Crystal & Space group & Method & Volume [Å³ per atom] \\
\hline
GaGeAs$_2$ & P-3m1, no. 164 & r²SCAN+rVV10 & 23.5 \\
VTa$_2$N$_5$ & Cmcm, no. 63 & r²SCAN & 12.2 \\
Pb$_2$CaSr$_5$O$_8$ & I-42m, no. 121 & r²SCAN & 17.0 \\
Na6Mg3CrSi2O12 & P1 & r²SCAN+U & 12.9 \\